Computed values

When B1 TiC (at 9 GPa) is calculated with PBE, the density of states within about 0.2 eV of the Fermi level is 0.146 states/eV per atom. When ordered FeGa1.5Al1.5 [P2/m] (biaxially strained by +1.5% in the (001) plane, cell otherwise fixed) is calculated with PBE (remark: doubtful: the k-points may have missed a band edge, or a crossing of bands), the mean electron effective mass is 1.11 m_e. We ran SevenNet-l3i5+D3(BJ) (machine-learned potential) on Hf3Ti3N4O6 [Cm] (+2.4% biaxial strain in the (001) plane, other dimensions held) and found that its energy relative to the unstrained cell is 19.52 meV/atom and its mean in-plane stress, positive in tension is 9.648 GPa. We ran PBE+U on NiTl2KF6 [C2/m] and found that its calculated gap between filled and empty bands at the mesh's k-points, which can be wider than the band gap (0 if under 0.1 eV) is 1.72 eV. When ordered PbZr0.5Ti0.5O3 [Amm2] ((001) biaxial strain, ε = +1.5%) is calculated with mBJ, the calculated band gap is 2.93 eV. We ran PET-OMat-S+D3(BJ) (machine-learned potential) on ordered Ba0.5Sr0.5TiO3 [Fm-3m] and found that its volume is 12.5 Å³/atom. We ran PBEsol on Fe3Co2Cu7 [P-4m2] (on the lattice of Fe3Co2Ni7) and found that its net magnetic moment is 0.91 μB/atom. When AlGaO3 [Cm] (uniaxial strain ε = -2% along [001]) is calculated with PET-MAD-S 1.6 (machine-learned potential), the energy relative to the unstrained cell is 3.667 meV/atom and the uniaxial stress, positive in tension is -5.748 GPa. We ran PBE on Li2SbNbO6 [R-3] (remark: without LO-TO splitting) and found that its highest zone-center phonon frequency is 796 cm-1. When rock-salt HfN (biaxially strained by +2.4% in the (001) plane, cell otherwise fixed) is calculated with WC, the density of states within about 0.2 eV of the Fermi level is 0.312 states/eV per atom and the mean Fermi velocity is 10.57 10⁵ m/s. When ordered Sc0.75In0.25N [R-3m] ((0001) biaxial strain, ε = +0.8%) is calculated with PBE, the mean electron effective mass is 0.44 m_e. We ran PBEsol on MoHf2CN2 [P3m1] ((0001) biaxial strain, ε = -1.5%) and found that its density of states within about 0.2 eV of the Fermi level is 0.344 states/eV per atom, its energy relative to the unstrained cell is 7.645 meV/atom and its mean in-plane stress, positive in tension is -7.086 GPa.